r2SCAN molecular dynamics predicts that the recoil ejection of Al(OH) from the surface of AlN(0001) with 0.75 ML OH and 0.25 ML H2O on top Al sites (individual trajectory after a 12.62 eV surface-normal kick toward the vacuum on Al(OH) as a whole, linked to the slab by 3 Al–N bonds, its Al located 2.28 Å below the uppermost atom, 1.00 nm² cell at 0 K) (remark: may be off, as the trajectory didn't conserve energy well) has a kinetic energy of the Al(OH) along the normal (at 120.03 fs) of 0.55 eV, a kinetic energy of the Al(OH) along the normal (at 150.03 fs) of 0.61 eV and a kinetic energy of the Al(OH) along the normal (at 181.53 fs) of 0.62 eV.